La2(SeO3)3 in Pnma | r2SCAN | electronic part of the relative permittivity (ε_el): 3.57 | lattice contribution to the permittivity ε_latt: 8.11 | RI: 1.89 | optical birefringence: 0.045 | sub-bandgap reflectance: 0.095 | α_e: 23.7 Å³ per formula unit
barium dicarbide (BaC₂) in C2/c | HSE06 | electronic part of the relative permittivity (ε_el): 3.28 | RI: 1.81 | optical birefringence: 0.074 | sub-bandgap reflectance: 0.083 | α_e: 7.22 Å³ per formula unit